According to r²SCAN+rVV10, cubic Cs3ScCl6 in Fm-3m, no. 225 has a magnetic moment of 0.00 μB per atom.
At the r²SCAN level, RbLiFe2O4 in P6322 shows an E_form of -1.85 eV/atom.